compound & space group & case & method & remark & result \\
\hline
tetragonal Pt$_2$LaAs$_2$ & I4/mmm & - & PET-OMAD-S (machine-learned potential) & - & formation energy per atom -0.85 eV/atom \\
monoclinic ScSb$_3$Se$_4$Te$_2$ & Pm & - & MACE-MPA-0+D3(BJ) (machine-learned potential) & - & cell volume per atom 27.4 Å³ per atom \\
hexagonal HfBaAs$_2$ & P6$_3$/mmc & - & MS-PBEl & - & DOS near E$_F$ (about ±0.2 eV) 0.171 states/eV per atom \\
trigonal Ti$_2$N & P-3m1 & strained +3.6% in shear between [11-20] and [1-100] & GFN1-xTB (tight binding) & - & lowest zone-center optical phonon frequency (negative if imaginary) 171.8 cm-1 \\
CaGeSi & Imma & - & DFT-PBEsol & - & cell volume per atom 19.3 Å³ per atom \\
PtCd3 & P4/mmm & on the lattice of PtAu3 & WC & - & DOS near E$_F$ (about ±0.2 eV) 0.315 states/eV per atom \\
triclinic Al$_2$Sr$_2$Si$_2$PN$_5$ & P1 & - & DFT-PBEsol & without LO-TO splitting & highest-frequency Γ mode without LO–TO splitting 950 cm-1 \\
tetragonal ordered Hf$_{0.75}$Ti$_{0.25}$Sn$_2$ & P422 & - & optPBE-vdW & - & cell volume per atom 25.2 Å³ per atom \\